r2SCAN+rVV10 predicts that one adsorbed Ru atom on a (111)-oriented Ir substrate compressed by 3% along both in-plane directions has a distance to the nearest Ir atom (at the easiest hop's saddle) of 2.42 Å, a height above the clean surface's outermost atom (at the easiest hop's saddle) of 2.02 Å, a Bader charge (at the easiest hop's saddle) of 0.38 e and a magnitude of its Hirshfeld spin moment (at the easiest hop's saddle) of 2.47 μB.